## Si(111), with one H on each top Si atom, after replacing 2.6 H per nm² by F, 1.15 nm² cell
rev-vdW-DF2//r2SCAN+rVV10 results
remark: r2SCAN+rVV10 missed its lab check on level shifts
modification-induced vacuum level shift, measured against the potential deep inside the slab: 0.60 eV